Calculated properties

r2SCAN+rVV10 predicts that ErTl₃ (Pm3̄m) (remark: not the ground state) has a density of states N(E) averaged over approximately E_F ± 0.2 eV of 2.337 states/eV per atom, an avg. Fermi velocity v_F of 2.220 10⁵ m/s, a spin polarization ratio near the Fermi energy of -77.65 % and a highest spin moment of any atom of 2.538 Bohr magnetons.
HSE06 gives Ca4Hf3TiO11 (Pm) (remark: doubtful) a theoretical band gap of 0.8 eV.
PBEsol gives In₂Al₃N₅ (C2/m) (biaxially strained by +2% in the (001) plane) a theoretical band gap of 1.8 eV.
r²SCAN gives W₄Nb₅ (P3̄m1) a crystallographic density D_x of 13.07 g/cm³, an average distance from each atom to its closest neighbor of 2.748 Å, a unit-cell edge length a of 4.587 Å, a cell parameter along the c axis of 8.362 Å and a mean bond length between the W site and its 8 nearest neighbours of 2.793 Å.
HSE06 gives Sr4N2FCl (R-3m) a theoretical band gap of 2.7 eV.
LDA gives C₁₄H₆Br₂O₂ (P1̄) (at a pressure of 2 GPa) (remark: doubtful) an electron band mass of 2.68 mₑ.
rev-vdW-DF2 predicts that SnSTe (Aem2) (remark: doubtful: a label or description may not fit the structure that was computed) has a density of states N(E) averaged over approximately E_F ± 0.4 eV of 0.452 states/eV per atom.
r²SCAN gives Cd₂Sn₃O₈ (C2/m) an E_form of -1.7 eV per atom.
r²SCAN gives Zn₂BiI (P4/mmm) a density of states N(E) averaged over approximately E_F ± 0.2 eV of 0.309 states/eV per atom and an avg. Fermi velocity v_F of 9.302 10⁵ m/s.
HSE06 predicts that YRhH₆ (R3̄m) (-2% uniaxial deformation along [0001]) has a theoretical band gap of 2.0 eV.
PBEsol predicts that Sr2NiO3I (P4/nmm) (remark: without LO-TO splitting) has a highest optical phonon frequency at Γ of 573 1/cm.
MACE-MPA-0 (machine-learned potential) gives CrPtGa (P3m1) an E_form of -0.3 eV per atom.
r²SCAN predicts that Cd₂As₃I (C2/c) (biaxially strained by +2% in the (010) plane, cell otherwise fixed) has a theoretical minimum direct band gap of 1.440 eV.
r²SCAN gives Cu₃CS₄ (I4̄2m) (-1% uniaxial deformation along [001]) (remark: doubtful: the average over energy may be far from the value at the Fermi level itself, and can even change the other way) a density of states N(E) averaged over approximately E_F ± 0.2 eV of 0.626 states/eV per atom.
HSE06 predicts that HfOSe (P4/nmm) (-1.5% biaxial strain in the (110) plane) has a theoretical minimum direct band gap of 1.495 eV, an elastic strain energy of 6.728 meV per atom and an avg. in-plane stress (+ = tension) of -5.022 GPa.
PBEsol predicts that CoNiB (Aem2) (biaxially strained by -1.5% in the (100) plane) has a unit-cell edge length a of 7.057 Å, a lattice parameter b of 4.087 Å, a cell parameter along the c axis of 6.868 Å, a crystallographic density D_x of 8.614 g/cm³, an average distance from each atom to its closest neighbor of 2.079 Å and a min. B–1NN distance of 2.043 Å.
MACE-MPA-0 (machine-learned potential) predicts that Mn₂AgSnSe₄ (I4̄2m) has a G_VRH of 6.66 GPa, a Hill-averaged Young's modulus of 18.92 GPa, a VRH Poisson's ratio of 0.420, a polycrystalline longitudinal sound velocity of 3.154 km/s, a transverse elastic wave velocity in the polycrystal of 1.172 km/s and an elastic Debye temperature θ_D of 130.6 K.
LDA gives CrNi₃ (Pmmm) (biaxially strained by +0.5% in the (001) plane) a magnetic moment per atom of 0.0 μB/atom.
MACE-MPA-0 (machine-learned potential) gives pseudobrookite Sc₂TiO₅ a lowest optical phonon frequency at Γ (imaginary shown as negative) of 86.32 1/cm.
HSE06 predicts that TaPt₄Ni₄ (I4/mmm) (remark: doubtful) has a volume per atom of 14 Å³ per atom.
WC predicts that TiTaAl (P6₃/mmc) has a density of states N(E) averaged over approximately E_F ± 0.2 eV of 0.412 states/eV per atom, a G_VRH of 88.20 GPa, a Hill-averaged Young's modulus of 222.6 GPa, a c11 of 284.7 GPa, a c12 of 107.9 GPa and a c13 of 69.42 GPa.
HSE06 gives MgPb₃Se₂Te₂ (R3m) (biaxially strained by -1% in the (101̄0) plane) a theoretical minimum direct band gap of 1.053 eV, an elastic strain energy of 1.430 meV per atom and an avg. in-plane stress (+ = tension) of -0.771 GPa.
LDA gives EuMnAlIn₂ (P4/mmm) a density of states N(E) averaged over approximately E_F ± 0.2 eV of 0.581 states/eV per atom, a spin polarization ratio near the Fermi energy of 40.76 % and a highest spin moment of any atom of 6.760 Bohr magnetons.
r²SCAN predicts that TlSbF₆ (R3̄) has an elastic Debye temperature θ_D of 172.5 K.